DFT results

r2SCAN run on w-Al0.75Sc0.25N with 2.08% of the anion sites occupied by C and 2.08% by O, zero pressure, single Al36Sc12CN46O SQS realization, uniform (no nucleation or domain walls) switching through the layered hexagonal structure (remark: not checked against measurements) finished: activation barrier for ferroelectric switching = 124.7 meV per formula unit, ΔE(reversed − initial), same dopant site occupancy = 6.2 meV per formula unit, P_s = ΔP/2 along the c axis = 113.5 μC/cm²
r2SCAN with semicore states run on amorphous 1:3:6 indium-gallium-zinc oxide, O atom (bonded to 1 Ga and 3 Zn at 1.89 to 2.33 Å), defect-free quenched configuration #7 (remark: such values missed their lab check; a learned potential made the glass) finished: ¹⁷O quadrupole coupling C_Q (eQV_zz/h) = 2.44 MHz